DFT results

| Compound | Case | Theory | Remark | Initial-state In 1s binding-energy shift (relative to its element's mean in the defect-free film) [eV] | Initial-state In 1s binding-energy shift (relative to the same atom without the defect) [eV] |
|---|---|---|---|---|---|
| amorphous oxide of In and Zn in the atomic ratio 1:1 | In atom (bonded to 5 O; 3.96 Å from the defect) at an O vacancy with one H 2.3 Å away (charge -1; as H on metal; the missing O was bonded to 1 In and 3 Zn; the metals nearest to the vacant site are In at 1.9 Å, Zn at 2.0 Å, Zn at 2.2 Å, Zn at 2.2 Å and In at 3.0 Å) | r²SCAN | not checked against measurements; a learned potential made the glass; it may ionize in a larger cell; metals trap two of the electrons, and in HSE06 such forms are almost never as stable as charge +1; without the cell's charged background, about 0.2 eV higher per unit of positive charge; with the core hole its sign may differ | -0.02 | -0.16 |
| amorphous In-Ga-Zn oxide (In:Ga:Zn = 2:1:2) | In atom (bonded to 5 O; 3.00 Å from the defect) at an O vacancy holding two H (charge 0; as two H on metals; the missing O was bonded to 2 In and 1 Zn; nearest metals Zn at 2.0 Å, In at 2.1 Å, Zn at 2.9 Å, In at 3.1 Å and Zn at 3.4 Å) | r²SCAN | not checked against measurements; a learned potential made the glass; includes a lasting rearrangement of the glass; with the core hole its sign may differ | 0.58 | 0.27 |
| amorphous oxide of In and Ga in the atomic ratio 3:1 | In atom (bonded to 6 O; 3.76 Å from the defect) at an O vacancy (charge 0; the missing O was bonded to 2 In and 1 Ga; nearest metals In at 1.6 Å, Ga at 1.6 Å, In at 2.3 Å, In at 3.2 Å and Ga at 3.5 Å) | r²SCAN | not checked against measurements; a learned potential made the glass; with the core hole its sign may differ | 0.20 | 0.08 |
| non-crystalline InGaZnO4 formed by cooling at 3 kelvin per picosecond | In atom (bonded to 5 O; 2.84 Å from the defect) at an O vacancy holding two H (charge +2; as one H on metal and a hydroxyl; the missing O was bonded to 2 In and 2 Zn; nearest metals In at 2.1 Å, In at 2.1 Å, Zn at 2.2 Å, Zn at 2.5 Å and Ga at 3.4 Å) | r²SCAN | not checked against measurements; a learned potential made the glass; without the cell's charged background, about 0.2 eV higher per unit of positive charge; with the core hole its sign may differ | 0.44 | 0.11 |
| amorphous In-Ga-Zn oxide (In:Ga:Zn = 4:1:1) | In atom (bonded to 6 O; 3.91 Å from the defect) at an O vacancy holding one H (charge -1; as H on metal; the missing O was bonded to 2 In, 1 Ga and 1 Zn; nearest metals In at 1.7 Å, Ga at 1.8 Å, Zn at 2.3 Å, In at 2.5 Å and Zn at 3.8 Å) | r²SCAN | not checked against measurements; a learned potential made the glass; metals trap two of the electrons, and in HSE06 such forms are almost never as stable as charge +1; without the cell's charged background, about 0.2 eV higher per unit of positive charge; with the core hole its sign may differ | 0.08 | 0.02 |
| amorphous In-Ga-Zn oxide (In:Ga:Zn = 10:1:1) | In atom (bonded to 6 O; 3.53 Å from the defect) at an O vacancy holding two H (charge 0; as two H on metals; the missing O was bonded to 2 Ga and 1 Zn; nearest metals Ga at 1.6 Å, Ga at 2.1 Å, Zn at 2.1 Å, Ga at 3.2 Å and In at 3.5 Å) | r²SCAN | not checked against measurements; a learned potential made the glass; includes a lasting rearrangement of the glass; with the core hole its sign may differ | 0.16 | 0.40 |
| amorphous oxide of In and Zn in the atomic ratio 1:2 | In atom (bonded to 5 O; 3.26 Å from the defect) at an O vacancy (charge +2; the missing O was bonded to 1 In and 3 Zn; nearest metals Zn at 1.6 Å, Zn at 2.2 Å, Zn at 2.2 Å, In at 3.2 Å and In at 3.3 Å) | r²SCAN | not checked against measurements; a learned potential made the glass; includes a lasting rearrangement of the glass; without the cell's charged background, about 0.2 eV higher per unit of positive charge; with the core hole its sign may differ | 0.15 | 0.01 |
| amorphous In-Ga-Zn oxide (In:Ga:Zn = 3:1:1) | In atom (bonded to 6 O; 3.81 Å from the defect) at an O vacancy with one H 4.0 Å away (charge -1; as H on metal; the missing O was bonded to 2 In and 2 Zn; the metals nearest to the vacant site are Ga at 1.6 Å, In at 1.6 Å, Zn at 2.1 Å, Ga at 3.2 Å and Zn at 3.4 Å) | r²SCAN | not checked against measurements; a learned potential made the glass; it may ionize in a larger cell; metals trap two of the electrons, and in HSE06 such forms are almost never as stable as charge +1; without the cell's charged background, about 0.2 eV higher per unit of positive charge; with the core hole its sign may differ | -0.11 | -0.03 |